Simulation summary

When Cl interstitial defect in amorphous InGaZnO4, cooling rate = 3 K/ps (where the charge -1 state is a chloride ion with Cl bound to one Zn at 2.29 Å and another at 2.46 Å, Fermi energy at the conduction band edge, relative to half a Cl2 molecule) is calculated with HSE06 hybrid DFT (remark: a learned potential made the glass; not checked against measurements; one site in one model), the formation energy (charge -1) is -0.95 eV.
When the CH adsorbate on Ru(0001) is calculated with optB88-vdW//rev-vdW-DF2 (remark: the same calculation in rev-vdW-DF2 missed its lab check), the formation energy (against CH4(g) and H2(g)) is 0.49 eV.
When NH2NH adsorbed on the Mo(110) surface precovered with 7.1 × 10^14 NH/cm² (A = 1.12 nm²) is calculated with optB88-vdW//rev-vdW-DF2 (remark: the same calculation in rev-vdW-DF2 missed its lab check on clean surfaces; the layer rearranges into a lower form than its reference; the layer has a lower arrangement that the search missed; the search may have missed a lower arrangement of the layer), the formation energy (against NH3(g) and H2(g)) is 0.17 eV and the change in adsorption energy from the clean surface (positive if weaker) is 0.58 eV.